C₂TaTi (space group R-3m) by DFT (PBEsol) → lattice constant a 3.096 Å, unit-cell parameter c 30.21 Å, volumetric mass density 10.04 g/cm^3, ⟨d_NN⟩ 2.180 Å, minimum nearest-neighbour distance 2.160 Å
GaN₃ScY (space group P3m1) by hybrid DFT (HSE06) → theoretical largest energy gap near the Fermi level 1.817 eV, theoretical HOMO-LUMO energy gap ΔE_HL 1.817 eV
F₈FeMg₃ (space group Cmmm), neutral F monovacancy (V(F)) (site 2 of 3), calculated in a cell of 24 atoms by DFT (PBEsol) → net spin magnetic moment per cell 7.073 Bohr magnetons, maximum spin magnetic moment on a single atom 3.308 Bohr magnetons
TiAg (space group P4/nmm), (100) surface, 4.3 Å film by optB86b-vdW → mean density of states in a window of roughly ±0.2 eV centred on E_F 1.337 states/eV per atom